Calculated properties

crystal & space group & system & method & remark & result \\
\hline
Nb$_3$As$_2$P & Imm2, No. 44 & (010) surface plane, 15.2 Å film & vdW-DF-cx & doubtful: it includes the strain energy of another functional's geometry & surface energy σ 2.9 J/m² \\
YCuTe$_2$ & P2/m, No. 10 & As substituting for Te (next to 2 Cu), 1 in 16 & r²SCAN & - & lattice parameter a 6.874 Å; b 4.305 Å; c-axis lattice parameter 7.476 Å; mean dopant-site bond length (CN = 2) 2.365 Å; relative variation of the volume per atom -1.398 % \\